First-principles data

Al(CH3)2Cl* → Al(CH3)2* + Cl* on Mo(111) by harmonic transition-state theory on rev-vdW-DF2 (remark: this method missed its lab check on barriers) => log10 of the rate constant of the forward reaction in s⁻¹ at 200 °C 9.4, log10 of the rate constant of the forward reaction in s⁻¹ at 300 °C 9.9, log10 of the rate constant of the forward reaction in s⁻¹ at 400 °C 10.2, log10 of the reverse rate constant in s⁻¹ at 300 °C, per site at unit coverages 8.8, log10 of the reactive sticking coefficient at 300 °C 0.0